We ran MS2 on an Al interstitial (Al_i) in ZnBeGe2N4 (I-4, tetragonal) (remark: with one Be atom pushed out of its site, may include the filling of a band) and found that its Al binding energy (one added atom) is -4.27 eV and its insertion voltage for a single Al atom is -1.42 V.